Computed values

Ag₃HfF₇ (Cm) by r2SCAN => ΔEf -2.54 eV/atom
hexagonal Cr₂N by r2SCAN => ΔEf -0.25 eV/atom [experimental value: formation enthalpy = -114 kJ/mol (298 K)]
Sr₄PbO₅ (I4) by r2SCAN => ΔEf -2.66 eV/atom
AgCu₄In₃ (P3m1) by PBEsol => ΔEf 0.21 eV/atom